Calculated properties

We ran r2SCAN+U+rVV10 on NiSn2O5 (Cc) and found that its ρ_calc is 6.67 g/cm^3 and its energy relative to the most stable decomposition products is 80 meV/atom.
We ran r2SCAN+rVV10 on Al3BiO6 (P-1) and found that its E_form is -2.75 eV per atom.
Experiment gives Mn (cubic, I-43m) a bulk modulus of 125 GPa (293 K, adiabatic). We ran r2SCAN meta-GGA on Mn (P4132) and found that its bulk modulus B0 is 69 GPa.
When the (112) surface of MnPd4Ag (P4/mmm) is calculated with DFT (PBEsol), the surface energy σ is 1.69 J m⁻².
We ran HSE06 hybrid DFT on AlWN3 (R-3) and found that its calculated minimum vertical gap between the valence and conduction bands is 2.73 eV.
When GaLi2Mn2Te5 (Cc) is calculated with r2SCAN meta-GGA, the magnetic moment is 0.90 μB per atom.
We ran r2SCAN+U on CrWO4 (Cmmm) and found that its energetic preference for ferromagnetism over the lowest-lying alternative ordering is 3 meV per magnetic atom.
We ran r2SCAN meta-GGA on O7P2Si (P-1) and found that its modulus of rigidity is 79 GPa and its Young's modulus is 195 GPa.
When Cs8Pb3S4Sn2 (P1) (start: r²SCAN) is calculated with G₀W₀@r2SCAN, the lowest direct QP gap from one-shot GW starting from r2SCAN is 1.97 eV and the offset of the smallest direct gap above the band gap in G0W0 starting from r2SCAN is 0.13 eV.
When A-site-ordered perovskite BaLaCo2O6 (P4/mmm) (double counting: following, bands: pbesol, kelvin: 600) is calculated with PBEsol+DMFT at 600 K, paramagnetic, the energy gap from paramagnetic DMFT is 0.0 eV, the largest persistent on-site moment along one axis in the paramagnetic DMFT solution is 2.75 Bohr magnetons and the largest DMFT instantaneous on-site magnetic moment (z component) is 2.95 Bohr magnetons.
When the CuO3V (11-20) surface (R3c) is calculated with r2SCAN meta-GGA, the surface energy σ is 0.76 J m⁻².
When Fe3O6RbSr (P21) is calculated with r2SCAN+U, the calculated electronic band gap is 2.88 eV.
When Al2FeRh2Sc (P4/mmm) (double counting: fixed, bands: r2scan, kelvin: 600) is calculated with r2SCAN+DMFT at 600 K with a fixed double counting, the share of the density of states projected onto magnetic ions at the poorer gap edge in dynamical mean-field theory (0 if there is no gap or a wide band sets it) is 0.00 %.
When Ca4Cu3O9Ti (Ima2) (transition: Néel) is calculated with HSE06 fit to orders, Monte Carlo, the Néel temperature from HSE06 energy mapping is 272 K.
We ran r2SCAN meta-GGA on the CaO4Sc2 (021) surface (Pmmn) and found that its IP is 5.56 eV.
When NbNi3Se5 (P21/m) is calculated with r2SCAN+rVV10, the average volume per atom is 18.3 Å³/atom.